{"compound": "diamond cubic Si", "space_group": "Fd-3m", "system": "Ni on Si's site, charge -2, spin 1, about C3v symmetry", "method": "r2SCAN on HSE06 geometries", "integrated spin density summed over all Ni sites [electrons]": 0.85, "integrated spin density summed over all Si sites [electrons]": 1.15}